Calculated properties

Compound, Space group, Method, cV(298 K) [J g⁻¹ K⁻¹]
O1-cobalt dioxide, -, r²SCAN+U+rVV10, 0.549
BiKO2, C2/c, DFT (r2SCAN), 0.311
Fe2Sr3O4Cl2, I4/mmm, r²SCAN+U, 0.476
angelellite (Fe4O11As2), P-1, r²SCAN+U, 0.566
GaMg2AgTe4, I-42m, r²SCAN+rVV10, 0.258
Ga2CuAgO4, P-6m2, DFT (r2SCAN), 0.415
beta-magnesium chloride, -, r²SCAN+rVV10, 0.718
strontium metatantalate, C2/m, DFT (r2SCAN), 0.313